Computed values

| formula | space group | system | theory | remark | result |
|---|---|---|---|---|---|
| m-hafnium oxide | - | point defect Si(Hf), charge state -2, free-carrier scattering neglected, defect concentration 1 × 10²⁰ cm⁻³, T = 300 K, RTA | r2SCAN + T-matrix and Boltzmann transport | this method missed its lab check on dopants that give free carriers; the defect's scattering is probably a little low; the host's anharmonic force constants fit less well than usual | phonon frequency (below which 50% of the heat is carried) 2.1 THz; phonon mean free path (below which 50% of the heat is carried) 36 nm |
| (-211) twin boundary in the monoclinic phase of ZrO2 | - | - | r2SCAN | not checked against measurements; a lower structure may exist | work of separation 1.50 J/m² |
| a-InGaZnO (In:Ga:Zn = 1:2:1) | - | O atom (bonded to 3 In and 1 Zn; 3.37 Å from the defect) at an O vacancy (charge +2; the missing O was bonded to 2 In and 1 Ga; nearest metals In at 2.4 Å, Ga at 2.6 Å, Ga at 2.8 Å, In at 3.0 Å and Ga at 3.2 Å) | LAK on r2SCAN geometries | such values missed their lab check; a learned potential made the glass | quadrupole coupling C_Q of ¹⁷O -3.42 MHz |
| an isolated pair of neutral Cu and Re atoms | - | lowest electronic state found, head-on collision, by centre-of-mass energy | scalar-relativistic ωB97M-V | not checked against measurements | distance of closest approach (at 300 eV) 0.863 Å; distance of closest approach (at 1000 eV) 0.652 Å; distance of closest approach (at 3000 eV) 0.4779 Å |
| 3-atom Ir cluster on TiN(111) terminated by a complete F layer at the positions of the next N layer | - | energetically lowest form found, including reactive binding to the surface | r2SCAN+rVV10 | this method missed its lab check; it reacts with the surface, and a lower structure may well be missing; an idealized termination | binding energy per atom against isolated adatoms (positive if bound) 0.32 eV; energy per atom relative to the bulk metal 2.44 eV; binding energy per atom against free atoms (positive if bound) 5.14 eV |
| cobalt monosilicide (CoSi) | P2_13, #198 | freestanding 0.76 nm (111) film, asymmetric slab of 12 atomic layers, Co-terminated top surface cut 0.71 Å above the next Si layer, T = 300 K, transport along [1-21] | r2SCAN | not checked against measurements; magnetic here, unlike the bulk, perhaps spuriously; functionals differ widely on its moments | ballistic conductance per width (Fermi level shifted by -0.2 eV) 3.07 G₀/nm; ballistic conductance per width (Fermi level shifted by -0.1 eV) 2.50 G₀/nm; ballistic conductance per width (Fermi level shifted by +0.1 eV) 1.54 G₀/nm; ballistic conductance per width (Fermi level shifted by +0.2 eV) 1.88 G₀/nm |
| As in place of one Mo atom 4.6 Å below the Mo/Si-terminated tetragonal MoSi2(110) surface | - | - | rev-vdW-DF2 | this method missed its lab check on pure metals | substitution energy (As taken from gaseous AsH3 minus 3/2 H2, Mo returned to solid Mo) 4.11 eV |
| HZO (HfZrO4) | Pc, #7 | interstitial Ti diffusion, an ordered alloy, path: the lowest for long-range travel along one line, charge +2 | r2SCAN | depends on the cell's size; a change of spin could lower the barrier; a rival form or path lies close; the supercell may bias an open shell's anisotropy; not checked against measurements | lowest principal value of the saddle's elastic dipole less the ground state's orientation average (positive if it expands the crystal) -12.2 eV; middle principal value of the saddle's elastic dipole less the ground state's orientation average (positive if it expands the crystal) 0.4 eV; highest principal value of the saddle's elastic dipole less the ground state's orientation average (positive if it expands the crystal) 22.5 eV |